Formula  System  Functional  Remark  Initial-state O 1s binding-energy shift (relative to its element's mean in the defect-free film) [eV]  Initial-state O 1s binding-energy shift (relative to the same atom without the defect) [eV]
amorphous InGaZnO4 of low density (5.24 g/cm³)  O atom (neighbours Ga at 1.86 Å (which has 4 O), Ga at 1.92 Å (5 O), In at 2.09 Å (4 O); 2.96 Å from the defect) at an O vacancy holding one H (charge +1; as H on metal; the missing O was bonded to 2 In and 2 Zn; nearest metals Zn at 1.7 Å, In at 2.3 Å, Zn at 2.4 Å, In at 2.8 Å and Zn at 4.3 Å)  r2SCAN  not checked against measurements; a learned potential made the glass; includes a lasting rearrangement of the glass; without the cell's charged background, about 0.2 eV higher per unit of positive charge; with the core hole its sign may differ  -0.39  -1.51